transition-state theory on r2SCAN+rVV10 predicts that the etch step (*O)SiF3 + ClF3(g) → *OClF2 + SiF4(g) (ClF3 breaking the last Si-O back bond; once the site has reacted with 1 HF) on amorphous SiO2 with 4.1 F per nm² (at the Si that starts bonded to F at 1.56, F at 1.57, F at 1.57 and O at 1.61 Å, whose 1.61 Å bond breaks, 1.45 nm² cell) (remark: this method missed its lab check on barriers; a lower path may exist; one patch of a glass that a learned potential made; one site of one small amorphous model; the surface is metastable, as it has a lower form) has a log10 of the rate of crossing the barrier in s⁻¹ (from the gas at 1 Torr, per free site, 25 °C) of -3.1, a log10 of the rate of crossing the barrier in s⁻¹ (from the gas at 1 Torr, per free site, 250 °C) of -1.8, a log10 of the rate of crossing the barrier in s⁻¹ (from the gas at 1 Torr, per free site, 600 °C) of -0.9, a log10 of the rate constant of crossing the barrier in s⁻¹ (from the adsorbed state, 25 °C) of 3.8, a log10 of the rate constant of crossing the barrier in s⁻¹ (from the adsorbed state, 250 °C) of 6.8 and a log10 of the rate constant of crossing the barrier in s⁻¹ (from the adsorbed state, 600 °C) of 8.4.

transition-state theory on RPBE//r2SCAN+rVV10 gives the etch step (*Si)SiF3 + HF(g) → *SiH + SiF4(g) (HF breaking the last Si-Si back bond; once the site has reacted with 2 HF) on Si(111) whose top-layer Si atoms each carry one H (1.15 nm² cell) (remark: r2SCAN+rVV10 missed its lab check on barriers) a log10 of the rate of crossing the barrier in s⁻¹ (from the gas at 1 Torr, per free site, 25 °C) of -26.1, a log10 of the rate of crossing the barrier in s⁻¹ (from the gas at 1 Torr, per free site, 250 °C) of -13.8 and a log10 of the rate of crossing the barrier in s⁻¹ (from the gas at 1 Torr, per free site, 600 °C) of -7.2.